Simulation summary

At the PBE level, SbTaO₄ (Cmmm, #65) shows a lattice parameter a of 7.109 Å, a b of 7.284 Å, a c-axis lattice parameter of 3.208 Å, a mass per unit volume of 7.330 g cm⁻³ and an average nearest-neighbor distance of 2.046 Å. When SbTaO4 (stibiotantalite, Pna21) is measured, the density is 7.53 g/cm³ (calculated from X-ray cell). According to PBE, ordered Pb₄CdS₂.₅Te₂.₅ (Cm, #8) has an E_f of -0.4 eV per atom. According to PBEsol, barium iron niobate (P4/mmm, #123) (remark: not the ground state) has an electronic density of states near the Fermi level (within about 0.2 eV) of 0.242 states/eV per atom, a spin polarization near the Fermi level of -42.73 % and a largest single-site spin moment (m_max) of 3.326 μ_B. At the PBE level, ordered VTa₀.₅Nb₀.₅O₄ (C222, #21) (-4.5% equibiaxial strain in (001), other strain components zero) shows an average nearest-neighbor distance of 1.933 Å, a min. O–1NN distance of 1.932 Å and a longest O–X distance (X = first-shell neighbor) of 2.015 Å. According to PBEsol, MgMn₂Te₃ (P-3m1, #164) has a largest single-site spin moment (m_max) of 4.085 μ_B. At the PBEsol0 level, potassium telluride (Fm-3m, #225) shows a calculated minimum direct energy gap of 3.832 eV. According to LAK, β-Si3N4 (P63/m) has an orientationally averaged effective hole mass (harmonic average) of 1.034 mₑ. At the LDA level, copper cobalt tin selenide (Fmm2, #42) (+1.5% shear deformation between [100] and [010]) shows a calculated band gap E_g of 0.0 eV. At the MACE-MPA-0 (machine-learned potential) level, SbIn (Pm-3m, #221) (with the lattice vectors of RhIn) shows a Voigt–Reuss–Hill shear modulus of 112.9 GPa, a modulus of elasticity (Hill average) of 309.1 GPa, a C11 of 500.5 GPa, a C12 of 338.4 GPa, a C44 of 141.0 GPa and a Poisson's ratio (Voigt–Reuss–Hill average) of 0.369. In the lab, unstrained SbIn (sphalerite, F-43m) shows a Poisson's ratio of 0.27. In the lab, unstrained SbIn (zincblende, F-43m) shows a shear modulus of 24.2 GPa (isotropic polycrystal average) and a Young's modulus of 61.9 GPa (isotropic polycrystal average). According to PBE, GeSi₂C₃ (C2/m, #12) has an electronic density of states near the Fermi level (within about 0.4 eV) of 0.181 states/eV per atom. At the HSE06@PBE level, AgTlTe (Pnma, #62) (under biaxial strain of +1.6% in the (001) plane) shows a calculated minimum direct energy gap of 1.216 eV. At the PET-MAD-S 1.6 (machine-learned potential) level, HfRu2N3 (P-3m1) shows a C44 of 187.6 GPa, a Poisson's ratio (Voigt–Reuss–Hill average) of 0.299, a polycrystalline longitudinal sound velocity of 6.358 km/s, a S-wave velocity of the polycrystalline material of 3.407 km/s and a θ_D from elastic constants of 523.1 K.